DFT results

compound  space group  functional  result
YAM  P21/c, #14  r2SCAN  Y root mean square displacement (1D RMSD) at 298 K 0.069 Å; Al root mean square displacement (1D RMSD) at 298 K 0.064 Å; O root mean square displacement (1D RMSD) at 298 K 0.086 Å
CuPt-ordered In2AsP  R3m, #160  HSE06  high-frequency dielectric constant 10.2; index of refraction 3.20; Δn 0.012; reflectance in the transparent region below the gap 0.274; electronic polarizability αe 19.3 Å³ per formula unit